Computed values

At the the filling of voids (a learned potential's choice of filling) level, YV₄O₈ (P2₁/c, monoclinic) (element: Li) shows a lithium uptake in atoms per formula unit of 1.